First-principles data

compound & symmetry & system & functional & μ$_{e}$ (AMSET, 900 K, second-best axis) [cm² V⁻¹ s⁻¹] & polar optical phonon (POP) fraction of intrinsic electron scattering at 900 K [%] & Fröhlich scattering rate for electrons in the pristine material at 900 K [per ps] & AMSET-calculated mobility at 900 K for an electron concentration of 10¹⁹ cm⁻³ [cm² V⁻¹ s⁻¹] & electron conductivity σ$_{n}$ at 900 K (10¹⁹ electrons/cm³, AMSET) [S/cm] & (S²σ)_max along the best-performing axis (n-type, T = 900 K, AMSET) [μW/(cm K²)] \\
\hline
KBaBiUO$_{7}$ & Imma & temperature: 900, carriers: electrons, doping: 19 & r²SCAN & 0.0 & 96 & 1266.0 & 1 & 1 & 8.0 \\